{"compound": "tetragonal Tl2VCl5F", "space_group": "I4mm, no. 107", "method": "DFT-PBEsol", "remark": "doubtful: the cell and its end members may not have kept one structure", "ΔE_mix vs. Fm-3m Tl2VF6 and Fm-3m Tl2VCl6 [meV atom⁻¹]": -5.414}
{"compound": "tetragonal Tl2VClF5", "space_group": "I4mm, no. 107", "method": "DFT-PBEsol", "remark": "doubtful: the cell and its end members may not have kept one structure", "ΔE_mix vs. Fm-3m Tl2VF6 and Fm-3m Tl2VCl6 [meV atom⁻¹]": 5.352}